atomic I adsorbed on Ni/Si-terminated NiSi(111) precovered with 1.9 (EtCp) per nm², periodic surface cell of 1.54 square nanometres | optB88-vdW//rev-vdW-DF2 (remark: the same calculation in rev-vdW-DF2 missed its lab check on clean surfaces; the clean surface's cell may differ in width) | change in adsorption energy from the clean surface (positive if weaker) -0.13 eV
HCHO on EtCp-precovered Mo(110) (2.3 EtCp/nm²), periodic surface cell of 1.75 square nanometres | RPBE//rev-vdW-DF2 (remark: the same calculation in rev-vdW-DF2 missed its lab check on clean surfaces; the clean surface's cell may differ in width) | change in adsorption energy from the clean surface (positive if weaker) 0.36 eV
SiH3 adsorbed on Si-terminated IrSi(011) (axes b < a < c) precovered with 8.9 CH3 per nm², periodic surface cell of 1.57 square nanometres | optB88-vdW//rev-vdW-DF2 (remark: the same calculation in rev-vdW-DF2 missed its lab check on clean surfaces; an adsorbed state may be short-lived; the layer has a lower arrangement that the search missed) | change in adsorption energy from the clean surface (positive if weaker) 0.69 eV
SiH$_3$ adsorbed on the Co/Si-terminated (100) surface of CoSi precovered with 0.6 iPr-dad per nm², 1.56 nm² cell, iPr-dad: 1,4-diisopropyl-1,4-diazabutadiene | optB88-vdW//rev-vdW-DF2 (remark: the same calculation in rev-vdW-DF2 missed its lab check on clean surfaces; the clean surface's cell may differ in width) | change in adsorption energy from the clean surface (positive if weaker) -0.18 eV
H$_2$O on CH$_2$CHCH$_2$-precovered Ru(0001) (2.9 CH$_2$CHCH$_2$/nm²), periodic surface cell of 1.02 square nanometres | rev-vdW-DF2 (remark: this method missed its lab check on clean surfaces; it binds differently on the clean surface) | change in adsorption energy from the clean surface (positive if weaker) 0.16 eV
Ni(CH$_2$CHCH$_2$)$_2$ on the Ni-terminated (100) surface of δ-Ni$_2$Si (axes b < a < c) bearing 8.6 SiCl species per nm², periodic surface cell of 1.05 square nanometres | optB88-vdW//rev-vdW-DF2 (remark: the same calculation in rev-vdW-DF2 missed its lab check on clean surfaces; the layer has a lower arrangement that the search missed; the clean surface was searched harder than the layer; it binds differently on the clean surface) | change in adsorption energy from the clean surface (positive if weaker) 2.26 eV
SiH$_3$SiH$_2$SiH$_2$ adsorbed on the Si-terminated TaSi$_2$(10$\bar{1}$2) surface pre-covered by 9.2 Cl nm⁻², periodic surface cell of 1.53 square nanometres | optB88-vdW//rev-vdW-DF2 (remark: the same calculation in rev-vdW-DF2 missed its lab check on clean surfaces; the surface itself rearranges; the layer rearranges into a higher form than its reference, and a lower one may exist; an adsorbed state may be short-lived; the layer has a lower arrangement that the search missed; may include a further rebuilding of the surface; the layer is metastable) | change in adsorption energy from the clean surface (positive if weaker) 2.10 eV
CH3 adsorbed on Al/Ni-terminated NiAl(110) precovered with 3.7 (Cp) per nm², 1.64 nm² cell | rev-vdW-DF2 (remark: this method missed its lab check on clean surfaces; the clean surface's cell may differ in width) | change in adsorption energy from the clean surface (positive if weaker) -0.04 eV
O(ads) on Ir(211) precovered with C5H5 at 1.6 groups/nm², periodic surface cell of 1.82 square nanometres | optB88-vdW//rev-vdW-DF2 (remark: the same calculation in rev-vdW-DF2 missed its lab check on clean surfaces; the clean surface's cell may differ in width) | change in adsorption energy from the clean surface (positive if weaker) 0.01 eV
H2 adsorbed on Si-terminated PtSi(011) (axes b < a < c) precovered with 5.1 CH3 per nm², periodic surface cell of 1.58 square nanometres | rev-vdW-DF2 (remark: this method missed its lab check on clean surfaces; an adsorbed state may be short-lived) | change in adsorption energy from the clean surface (positive if weaker) 0.01 eV
RhCp(CO)2 adsorbed on Rh(211) precovered with 7.9 NH per nm², periodic surface cell of 1.78 square nanometres | r2SCAN+rVV10//rev-vdW-DF2 (remark: the same calculation in rev-vdW-DF2 missed its lab check on clean surfaces; an adsorbate's ring lies on the surface, and has nearly left its metal; a bond is so stretched that an adsorbate may be little more than its pieces; it may split as it lands; the slab's lower magnetic state isn't used) | change in adsorption energy from the clean surface (positive if weaker) 1.63 eV
Al(C$_2$H$_5$)$_3$ at Al-terminated TiAl(110) (γ phase) precovered by 8.8 Cl per nm², periodic surface cell of 1.37 square nanometres | RPBE//rev-vdW-DF2 (remark: the same calculation in rev-vdW-DF2 missed its lab check on clean surfaces; the surface itself rearranges; the layer rearranges into a lower form than its reference; an adsorbed state may be short-lived; it may split as it lands; the search may have missed a lower arrangement of the layer; may include a further rebuilding of the surface; the layer is metastable; it binds differently on the clean surface) | change in adsorption energy from the clean surface (positive if weaker) 0.35 eV